First-principles data

r2SCAN+rVV10 run on EuGa2Se2S2 (Cccm) finished: E above hull = 17 meV/atom, cohesive energy of the solid = 4.13 eV/atom, D_calc = 5.01 g cm⁻³
r2SCAN+U run on PaRuV2O8 (Cmmm) finished: E above hull = 59 meV/atom, D_calc = 6.86 g cm⁻³, formation energy per atom including spin-orbit coupling = -2.583 eV/atom
r2SCAN+rVV10 run on TlBaAsS4 (P2_1/m) finished: principal EFG component Vzz at the Tl site = -3.30 ×10²¹ V/m², electric field gradient asymmetry η at the thallium nucleus = 0.84, principal EFG component Vzz at the Ba site = -6.84 ×10²¹ V/m², electric field gradient asymmetry η at the barium nucleus = 0.08, absolute value of eQV_zz/h at the barium nucleus = 39.0 MHz, highest ν_NQR(Ba) = 19.5 MHz
r²SCAN run on NiIr7 (Fm-3m) finished: local magnetic moment on Ni = 1.15 Bohr magnetons